Calculated properties

DFT (r2SCAN) predicts that YPdZnIn [F4̄3m] has a nearest neighbours (Pd–In) of 2.93 Å, a nearest neighbours (Y–Pd) of 2.93 Å and a nearest neighbours (Y–Zn) of 2.93 Å.